Calculated properties

HSE run on tetragonal VCuAl (P4/nmm), point defect Zr(V), 1 of 8 replaced finished: density of states within about 0.4 eV of the Fermi energy = 0.361 states/eV per atom